Compound & Symmetry & Functional & Volume [Å³/atom] \\
\hline
rock-salt BaO & Fm-3m & rigid-ion Morse (force field) & 21 \\